Calculated properties

crystal, case, method, result
intermediate in the aqueous oxidation of the Si-H bond of SiH(SiH3)2-H (a cluster model of silicon) by H2O2, "4 further explicit waters, etchant at 1 mol/L, multistep oxidation; at this point: adduct", B3LYP-D4/C-PCM, Si-H distance (bond to the leaving group) 1.493 Å; Si-O distance (new bond) 2.128 Å; angle between the new bond and the bond to the leaving group 77 degrees
intermediate in the aqueous cleavage of the Si-H bond of Si(OSiH3)2(SiH3)-H (a cluster model of silicon's native oxide) by HF2⁻ with NH4⁺, "3 further explicit waters, etchant at 1 mol/L, its parts already together, associative path; at this point: adduct", B3LYP-D4/C-PCM, Si-H distance (bond to the leaving group) 1.481 Å; Si-F distance (new bond) 1.849 Å; angle between the new bond and the bond to the leaving group 87 degrees